Task: estimate the PBEsol + defect scattering theory result for the point defect Rh_i in Rh2Si (Pnma) (remark: not checked against measurements; a host atom left its site as it relaxed; may depend on the cell's size; another form has nearly the same energy).
Answer: residual resistivity in the dilute limit (averaged over directions) 96.8 μΩ cm per at.%

Task: estimate the r2SCAN ΔSCF on r2SCAN+rVV10 geometries result for a surface Mg atom (bonded to 5 O; 1.1 Å below the adsorbate-free surface's top heavy atom; one of 2 alike) beside intact adsorbed SiCl4 on hydroxylated MgO(111) surface with 13.1 bridging OH groups per nm² (adsorption density 1.09 nm⁻²) (remark: its lab check passed, but had no case like this; a bond of the surface opens).
Answer: core-level Mg 2p3/2 binding-energy shift (relative to the substrate's own line) 0.31 eV, initial-state part of the Mg 2p3/2 shift (relative to the substrate's own line) 0.19 eV and final-state (screening) part of the Mg 2p3/2 shift (relative to the substrate's own line) 0.12 eV

Task: estimate the r2SCAN+rVV10 result for MoCl5 adsorbed on a full inhibitor layer of trimethoxy(propyl)silane (bound by Si(nPr)(OMe)3 + H* → SiC5H13O2* + CH4O; 2.8 per nm²) on amorphous SiO2 surface with an OH density of 4.1 nm⁻² (slab cell with a surface area of 1.45 nm²) (remark: one patch of a glass that a learned potential made; the slab has a lower form).
Answer: shortest distance from the molecule's Cl to an inhibitor's H 2.76 Å, height of the precursor's Mo above the undisturbed layer's top heavy atom 1.6 Å and net Bader charge of the adsorbed molecule -0.02 e

Q: What does DFT (r2SCAN) give for the point defect Na_Al in alpha-Al2O3 (R-3c) (lowest-energy configuration for each charge state) (remark: the supercell may bias an open shell's anisotropy; not checked against measurements)?
A: The lowest principal value of the elastic dipole (positive if it expands the crystal) (charge 0) is 12.3 eV, the middle principal value of the elastic dipole (positive if it expands the crystal) (charge 0) is 14.1 eV and the highest principal value of the elastic dipole (positive if it expands the crystal) (charge 0) is 15.8 eV.

Task: estimate the DFT (LDA) result for wurtzite AlN with Dy on 25% of the cation sites (stress-free, one quasi-random Al36Dy12N48 cell, single domain) (remark: not checked against measurements).
Answer: piezoelectric constant e33 2.02 C/m², piezoelectric constant e31 -0.78 C/m², piezoelectric constant e15 -0.43 C/m² and piezoelectric constant e31,f of a clamped film -1.76 C/m²

Task: estimate the PBEsol on rescaled r2SCAN geometries result for the point defect I_i in Cu (Fm-3m) (I_Cu plus the kicked-out Cu atom, p_HI = p_H2 = 1 bar, competing compounds not considered) (remark: not checked against measurements; the small cell strains the interstitial, raising its energy).
Answer: log10 of the solubility in I atoms per host atom (100 °C) -85.3, log10 of the solubility in I atoms per host atom (400 °C) -49.0 and log10 of the solubility in I atoms per host atom (800 °C) -32.1

Task: estimate the rev-vdW-DF2 result for dissociation of adsorbed SiH4 into SiH3* and H* on Si-terminated Mo5Si3(110) (remark: this method missed its lab check; it probably has a faster way to split; only an estimate, as no saddle converged).
Answer: activation barrier from the adsorbed reactant 0.20 eV and energy of the transition state relative to the gas-phase reactant -0.92 eV

Q: What does LAK on r2SCAN geometries give for an O atom (bonded to 1 In, 1 Ga and 1 Zn at 1.89 to 2.10 Å) (the lower in coupling of 2 such) in amorphous 3:1:2 indium-gallium-zinc oxide (non-defective cell, melt-quench realization 5) (remark: such values missed their lab check; a learned potential made the glass)?
A: The quadrupole coupling C_Q of ¹⁷O is -3.95 MHz.

Task: estimate the transition-state theory on HSE06-D3(BJ)//r2SCAN+rVV10 result for the reaction Si2H6(g) → SiH3* + SiH3* (dissociative adsorption; the two halves go to facing atoms of two dimer rows) at whichever two nearby dimer atoms give the lowest path (bare Si and bare Si) on clean strained Si(001)-(2×1), ε∥ = −3.0% (lateral cell area of 2.22 nm²) (remark: r2SCAN+rVV10 missed its lab check on barriers; a state with two lone dangling bonds may have a lower, spin-polarized form).
Answer: log10 of the rate constant of crossing the barrier in s⁻¹ (from the adsorbed state, 800 °C) 10.1 and log10 of the rate constant of crossing the barrier in s⁻¹ (from the adsorbed state, 1000 °C) 10.4

Q: What does HSE06 on r2SCAN geometries give for Se replacing N at the I2 fault, (0001) plane, in AlN (P63mc) (charge state +1) (remark: not checked against measurements)?
A: The segregation energy (on the site nearest the fault plane, negative if bound, from the side of the polar fault on which the guest's energy is lower) is -0.072 eV.

Task: estimate the r2SCAN+rVV10 with HSE06 band edges + a hydrogenic model with r2SCAN's band mass result for the point defect Br_Te in α-GeTe (R3m) (under the most favourable growth conditions for the dopant, Δμ_Br = -1.08 eV and Δμ_Te = -0.08 eV relative to the elemental phases) (remark: not checked against measurements).
Answer: formation energy with Fermi level at valence band top (charge 0) 1.54 eV

Q: What does LAK on r2SCAN geometries give for an O atom (bonded to 2 In and 1 Ga at 1.87 to 2.19 Å) in melt-quenched amorphous InGaZnO4 (quench rate 3 K/ps) (non-defective cell, melt-quench realization 5) (remark: such values missed their lab check; a learned potential made the glass)?
A: The quadrupole coupling C_Q of ¹⁷O is 5.24 MHz.

Task: estimate the DFT-PBEsol result for a single Al adatom on Al(111) with the in-plane lattice compressed by 3% in both directions (remark: not checked against measurements).
Answer: hopping diffusion barrier in the easiest direction 0.015 eV

Q: What does PBE0-D3(BJ)/SMD//B3LYP-D4 with no outer waters give for the aqueous conversion of [In(C9H6NO)(H2O)4]²⁺ (octahedral, singlet, ligand bound by 1 phenolic O and 1 ring N) to [In(C9H6NO)(H2O)5]²⁺ (pentagonal bipyramidal, singlet, ligand bound by 1 phenolic O and 1 ring N) (balanced by liquid water; ligand, in any protonation state: 8-hydroxyquinolinate) (remark: not checked against measurements; a structure keeps a stray imaginary mode)?
A: The standard Gibbs energy change at 25 °C is 21.3 kJ/mol.

Q: What does LDA on r2SCAN+rVV10 geometries give for a polar o-phase (Pca21) Hf0.5Zr0.5O2 (101) film with 8 layers of metal ions and vacuum on both sides (P ∥ c, alternating Hf/Zr planes, 4 H2O(ads) per face and 1 H⁺ moved (P+ face → P− face) per 37 Å²) (remark: not checked against measurements)?
A: The surface energy (mean of both faces, relative to the crystal and free H2O at 0 K) is -1.05 J/m2, the energy relative to the bulk monoclinic (P21/c) phase and free H2O at 0 K is -258.8 meV per cation, the energy of the crystal that it was cut from relative to the bulk monoclinic (P21/c) phase is 43.3 meV per cation and the energy change from the bare film (per cell, taking up H2O, negative if favorable) is -14.279 eV.

Task: estimate the PBE0-D3(BJ)//ωB97X-D3(BJ) result for the gas-phase EI fragmentation P(O)H + e⁻ → [PH]⁺ + O + 2e⁻ (remark: not checked against measurements).
Answer: thermochemical threshold energy at 0 K 15.82 eV

Task: estimate the ωB97M-V//ωB97X-D3(BJ) result for H atom loss from gaseous SnH2Br2 to form SnHBr2 (remark: not checked against measurements).
Answer: bond dissociation energy at 0 K 2.98 eV

Task: estimate the hybrid DFT (HSE06) result for O_S in a puckered GeS single layer without substrate (remark: an unsure charge correction; such values missed their lab check).
Answer: transition level above valence band (-1/-2) 2.54 eV, transition level below conduction band (-1/-2) -0.08 eV and transition level relative to the vacuum level (-1/-2) -3.05 eV

Task: estimate the r2SCAN+rVV10 result for tetragonal (P42/nmc) Hf0.5Zr0.5O2 with Ti on 6.25% of the cation sites (clamped to the polar phase's (001) plane at -3% biaxial strain, in its own lowest orientation, one quasi-random Hf15Zr15Ti2O64 cell) (remark: the tetragonal cell is distorted, and is tetragonal only on average).
Answer: density 8.224 g/cm³ and effective polar phonon frequency 232 cm-1

Task: estimate the r2SCAN+rVV10 result for tetragonal P42/nmc Hf0.5Zr0.5O2 with Ta substituting 6.25% of the cation sites and N substituting 3.12% of the anion sites (0 GPa, Hf15Zr15Ta2O62N2 quasirandom supercell, single configuration) (remark: not checked against measurements).
Answer: shortest edge of the pseudocubic cell 5.064 Å, middle edge of the pseudocubic cell 5.067 Å and longest edge of the pseudocubic cell 5.207 Å

Task: estimate the transition-state theory on rev-vdW-DF2//r2SCAN+rVV10 result for the reaction Ru(tmm)(CO)3 → Ru(tmm)(CO)2* + CO* (Ru(tmm)(CO)3 = tricarbonyl(trimethylenemethane)ruthenium) at a full inhibitor layer of methanethiol (bound by MeSH → CH3S* + ½ H2; 6.2 per nm²), less one molecule per cell, on bare TiN(100) surface (cell footprint 1.78 nm², gas pressure set to 10 Pa) (remark: not checked against measurements; an unconfirmed saddle; other bonds change too; with estimated vibrations).
Answer: log10 of the rate constant of the reaction from the adsorbed state in s⁻¹ (250 °C) -11.4

Task: estimate the transition-state theory with Eckart tunneling on r2SCAN-D4//ωB97X-D3(BJ) result for the gas-phase ligand exchange Rh(MeCp)(chd) + AlH3 → RhH(chd) + AlH2(MeCp) (chd: 1,3-cyclohexadiene) (remark: not checked against measurements; in ωB97M-V at 300 °C it's limited by the products' separation, so only an upper bound; one step's saddle wasn't found in DFT).
Answer: log10 of the rate constant in cm³ molecule⁻¹ s⁻¹ (100 °C, high-pressure limit) -27.5, log10 of the rate constant in cm³ molecule⁻¹ s⁻¹ (200 °C, high-pressure limit) -23.0, log10 of the rate constant in cm³ molecule⁻¹ s⁻¹ (300 °C, high-pressure limit) -20.1 and log10 of the rate constant in cm³ molecule⁻¹ s⁻¹ (400 °C, high-pressure limit) -18.0

Task: estimate the PBE0-D3(BJ) result for the gas-phase reaction NiBr2 + H2 → NiHBr + HBr (remark: not checked against measurements; the saddle lies below the separated products; oxidative addition wasn't searched).
Answer: activation enthalpy at 298 K (one step, from separated reactants) 117.3 kJ/mol and activation entropy at 298 K and 1 bar (one step, from separated reactants) -73 J/(mol K)

Q: What does optB86b-vdW on r2SCAN geometries give for the point defect Au_Mo in Mo2N (I41/amd) (remark: not checked against measurements; the host's order may not be its lowest; the perfect host can distort, which makes this less sure; may not be converged with the cell's size)?
A: The solution energy (against bulk Au and bulk Mo) is 1.79 eV.